Simulation summary

With vdW-DF3-opt2, we obtain for InAl3P4 in Pmm2 a volume of 21.8 Å³ per atom.
Calculations on CaSr3Pd in Fmm2 with DFT (PBEsol) yield a volume of 41.4 Å³ per atom.